Computed values

formula & case & theory & remark & transition level above valence band of amorphous In3GaZn2O8 (+1/0) [eV] \\
\hline
In-vacancy defect near the interface of an amorphous Al$_{2}$O$_{3}$ film on amorphous In$_{3}$GaZn$_{2}$O$_{8}$ & within non-crystalline In$_{3}$GaZn$_{2}$O$_{8}$, 2.3 Å from interface no. 1 & r2SCAN meta-GGA & one site in one model; the glass itself may hold the carrier; the defect moves or rebonds away from this site; the same calculation in HSE06 missed its lab check & 0.36 \\